Compound	System	Method	Remark	Result
rutile TiO2	(001) film at +0.5% biaxial strain, space group I212121, the ideal rutile cell's axes a ≤ b, single domain at 0 K and fixed strain	DFT-PBEsol	the same calculation in r2SCAN+rVV10 missed its lab check; its symmetry isn't settled; undoped rutile TiO2 comes out much too soft	permittivity between fields of ±1 MV/cm (normal to the film) 447; polarization induced by 1 MV/cm (normal to the film) 39.49 μC/cm²; energy density stored at 1 MV/cm (normal to the film) 12.39 J/cm³
gaseous In(OAc)3⁺	doublet, rearranged, cation of: tris(acetato)indium	ωB97X-D3(BJ)	-	Hirshfeld charge on the In atom 0.86 e; Hirshfeld spin population on the In atom 0.00